Simulation summary

Formula; Symmetry; System; Functional; Result
titanium orthosilicate (TiSiO4); F-43m, no. 216; at the lattice parameters of ZrSiO4; PBE; "shear modulus (Hill average) 31.46 GPa; Young's modulus (Hill average) 80.54 GPa; elastic constant C11 92.14 GPa; elastic constant C12 45.50 GPa; elastic constant C44 38.44 GPa"
ordered Si0.5Ge0.5O2; I41md, no. 109; -; HSE06+D3(BJ)-ATM; calculated band gap 5.08 eV